DFT results

HISS predicts that Sc_Sn in rutile SnO₂ (spin magnetic moments of 1 and 0 μB in charge states 0 and -1, respectively) (remark: such values missed their lab check) has an emission bandwidth at 0 K for electron capture by a center of charge 0 of 0.56 eV.
HISS predicts that C_O in α-Al₂O₃ (spin magnetic moments of 2 and 1 μB in charge states 0 and -1, respectively) (remark: such values missed their lab check) has an emission bandwidth at 0 K for electron capture by a center of charge 0 of 0.80 eV and a luminescence band width at 0 K for capture of a hole by the defect with charge -1 of 0.79 eV.
HISS predicts that Cu on Y's site in cubic Y2O3 (Ia-3) (on the Y site with 6 O neighbours at a mean 2.28 Å, net spin 1 μB at charge +1 and 2 μB at charge 0, in a metastable form at charge 0) (remark: such values missed their lab check) has an emission bandwidth at 0 K for electron capture by a center of charge +1 of 0.64 eV.
HSE06 predicts that Tc_Si in quartz (SiO₂) (P3₂21) (M_tot = 3 μ_B at q = -2, M_tot = 4 μ_B at q = -3, metastable state at q = -2) (remark: an unsure charge correction; such values missed their lab check) has a luminescence band width at 0 K for capture of a hole by the defect with charge -3 of 0.60 eV.
HSE06 predicts that Fe on Ga's site next to interstitial H in wurtzite GaN (P63mc) (net spin 5 μB at charge +1 and 4 μB at charge 0, in a metastable form at charge 0) (remark: a lower electronic state was found; such values missed their lab check) has an emission bandwidth at 0 K for electron capture by a center of charge +1 of 0.45 eV and a luminescence band width at 0 K for capture of a hole by the defect with charge 0 of 0.36 eV.
HSE06 gives Mo_Al in wurtzite AlN (P6₃mc) (spin magnetic moments of 2 and 1 μB in charge states +1 and 0, respectively) (remark: the spin is unsure; such values missed their lab check) an emission bandwidth at 0 K for electron capture by a center of charge +1 of 0.47 eV and a luminescence band width at 0 K for capture of a hole by the defect with charge 0 of 0.48 eV.
DD-r²SCAN gives the Nᵢ-Bi_Si complex in diamond cubic Si (spin magnetic moments of 0 and 1 μB in charge states +2 and +1, respectively) (remark: such values missed their lab check) an emission bandwidth at 0 K for electron capture by a center of charge +2 of 0.07 eV.
DD-r²SCAN predicts that Pb_Zn in zinc-blende ZnSe (spin magnetic moments of 0 and 1 μB in charge states +2 and +1, respectively) (remark: such values missed their lab check) has an emission bandwidth at 0 K for electron capture by a center of charge +2 of 0.24 eV.
HSE06 predicts that P_O in zincite (ZnO) (spin magnetic moments of 1 and 0 μB in charge states +2 and +1, respectively) (remark: one charge is never the lowest (negative U); such values missed their lab check) has an emission bandwidth at 0 K for electron capture by a center of charge +2 of 0.35 eV.
HISS gives Au_Ti in rutile TiO₂ (spin magnetic moments of 0 and 1 μB in charge states -1 and -2, respectively) (remark: depends on the cell's size; the host also self-traps holes; a lower state was found; such values missed their lab check) a luminescence band width at 0 K for capture of a hole by the defect with charge -2 of 0.65 eV.
HISS gives the V_O-C_O complex in m-HfO₂ (on O bonded to 4 Hf at 2.20 Å on average and O bonded to 3 Hf at 2.08 Å on average, magnetization 1 μB per cell at charge -1 and 0 μB per cell at charge -2, not the lowest-energy form at charge -2) (remark: the host also self-traps holes; such values missed their lab check) a luminescence band width at 0 K for capture of a hole by the defect with charge -2 of 0.49 eV.
HISS gives the V_C-Al_Si complex in 4H-SiC (P6₃mc) (C at the h site, Si at the k site, total moment 0 μB for q = +1 and 1 μB for q = 0, metastable geometry for q = +1) (remark: such values missed their lab check) an emission bandwidth at 0 K for electron capture by a center of charge +1 of 0.36 eV and a luminescence band width at 0 K for capture of a hole by the defect with charge 0 of 0.41 eV.